First-principles data

rhombohedral TiMo6S14Br12 (space group No. 166)
functional: r²SCAN+D4
density: 3.86 g/cm³
energy above competing phases: 12 meV/atom

rhombohedral Pb4PtIr3O14 (space group No. 166)
functional: PBEsol
density: 11.17 g/cm³
energy above competing phases: -6 meV/atom
states at Fermi level: 0.31 per eV per atom